NiBa2O4 in Fd-3m, No. 227
functional: SevenNet-l3i5 (machine-learned potential)
bulk modulus: 78 GPa